Co2AuSn in Pmmm, In substituting for Au, under +1% of biaxial strain in the (100) plane ({110} on the underlying tetragonal axes), 25% In | DFT-HSE06 (remark: doubtful: the cell isn't fully relaxed) | density of states within about 0.4 eV of the Fermi level 0.275 states/eV per atom | spin polarisation near the Fermi level -14.34 % | net spin moment of the cell 14.93 μB | largest spin moment on one atom 1.961 μB
LaZn2Ga2 in Fmmm | DFT-PBEsol | density of states within about 0.4 eV of the Fermi level 0.336 states/eV per atom
Nb2W2S3Se5 in Pm, neutral missing W atom (next to 2 S and 4 Se), 24-site supercell | optB86b-vdW | density of states within about 0.4 eV of the Fermi level 0.358 states/eV per atom
HfZr2Ga2 in P4/mbm, Zn incorporated on the Ga sublattice, 1/12 substitution | DFT-PBEsol | density of states within about 0.4 eV of the Fermi level 1.063 states/eV per atom
ZrNb2Si2C5 in P3m1 | DFT-PBEsol | density of states within about 0.4 eV of the Fermi level 0.299 states/eV per atom
Pd2Sn4Sb in R-3m | LAK | density of states within about 0.4 eV of the Fermi level 0.418 states/eV per atom
Hf6CoSe2 in P31m, Te incorporated on the Se sublattice, 1/6 substitution | DFT-HSE06 | density of states within about 0.4 eV of the Fermi level 0.441 states/eV per atom
Pt3Pd5 in R-3m | rVV10 | density of states within about 0.4 eV of the Fermi level 1.640 states/eV per atom
Sc3CoAl3Sn2 in P31m, neutral missing Al atom, 27-site supercell | BEEF-vdW | density of states within about 0.4 eV of the Fermi level 0.459 states/eV per atom
CaNiIn4 in Cmcm | HISS | density of states within about 0.4 eV of the Fermi level 0.298 states/eV per atom
Sr2Zn3Al4Si in P-4m2, neutral H in an interstitial position, 30-site supercell | vdW-DF3-opt1 | density of states within about 0.4 eV of the Fermi level 0.308 states/eV per atom
Hf3Zr3VBi2 in P31m, neutral Zr-on-Bi antisite, 27-site supercell | DFT-r2SCAN (remark: doubtful: the average over energy may be far from the value at the Fermi level itself, and can even change the other way) | density of states within about 0.4 eV of the Fermi level 0.855 states/eV per atom
V3Mo5N8 in P-6m2 | DFT-PBEsol | density of states within about 0.4 eV of the Fermi level 0.424 states/eV per atom
Ti3TaAl8 in Amm2, neutral missing Ti atom (site 2 of 3), 36-site supercell | DFT-PBEsol | density of states within about 0.4 eV of the Fermi level 0.469 states/eV per atom
Ti3TaC2N2 in R-3m, V substituting for Ta, 1 in 4 | DFT-PBEsol | density of states within about 0.4 eV of the Fermi level 0.377 states/eV per atom
Hf2TiRh2NiAl3 in Amm2 | DFT-PBEsol | density of states within about 0.4 eV of the Fermi level 0.523 states/eV per atom
Pd6Ge2As in P31m | HISS | density of states within about 0.4 eV of the Fermi level 0.182 states/eV per atom
TiV3O8 in P1, Ta incorporated on the vanadium sublattice (site 1 of 3), 1/9 substitution | DFT-r2SCAN | density of states within about 0.4 eV of the Fermi level 0.203 states/eV per atom | spin polarisation near the Fermi level 99.86 % | net spin moment of the cell 9 μB | largest spin moment on one atom 1.134 μB
Sc4HfNi5 in P4/mmm, neutral Hf vacancy, 40-atom cell | DFT-r2SCAN | density of states within about 0.4 eV of the Fermi level 0.688 states/eV per atom
In6GaTe4Se3 in Cm, neutral missing In atom (site 5 of 6), 42-site supercell | HSE12s | density of states within about 0.4 eV of the Fermi level 0.301 states/eV per atom
ScCuGa2 in Cmcm, Au substituting for Cu, 1 in 8 | DFT-HSE06 | density of states within about 0.4 eV of the Fermi level 0.304 states/eV per atom
CaFeCoC2 in I-4m2, B incorporated on the C sublattice, 25% B substitution | DFT-PBEsol | density of states within about 0.4 eV of the Fermi level 0.389 states/eV per atom
YSc6N7 in Immm, As incorporated on the N sublattice (site 4 of 4), 1/14 substitution | DFT-PBEsol | density of states within about 0.4 eV of the Fermi level 0.075 states/eV per atom
Hf4NbC4 in I4/m, neutral Ne interstitial, 36-atom cell | DFT-PBEsol | density of states within about 0.4 eV of the Fermi level 0.360 states/eV per atom
Au3GaAl2 in P21/m, neutral Ga self-interstitial, 24-site supercell | r2SCAN+D3(BJ)+SOC | density of states within about 0.4 eV of the Fermi level 0.212 states/eV per atom
Sc3Te4 in Cmmm, Zr incorporated on the Sc sublattice (site 1 of 2), 1/12 substitution | DFT-HSE06 | density of states within about 0.4 eV of the Fermi level 0.288 states/eV per atom
Zr3Co2Zn in P4/mmm, neutral N in an interstitial position, 24-site supercell | AM05 | density of states within about 0.4 eV of the Fermi level 0.888 states/eV per atom
LaPd6Te2 in Cm, neutral Pd vacancy (next to 4 La and 8 Pd), 36-atom cell | DFT-r2SCAN | density of states within about 0.4 eV of the Fermi level 0.484 states/eV per atom
Ta2W5MoN8 in P1, neutral missing W atom (site 2 of 5), 32-site supercell | MS0 | density of states within about 0.4 eV of the Fermi level 0.354 states/eV per atom
La8Rh3Co in R-3m, neutral La vacancy (next to 3 Rh), 24-atom cell | DFT-PBEsol | density of states within about 0.4 eV of the Fermi level 0.922 states/eV per atom
Ti2ZnN in P63/mmc, Hg incorporated on the Zn sublattice, 12.5% Hg substitution | DFT-r2SCAN | density of states within about 0.4 eV of the Fermi level 0.491 states/eV per atom
Ca2Mg3Ga in R-3m | DFT (LDA) | density of states within about 0.4 eV of the Fermi level 0.605 states/eV per atom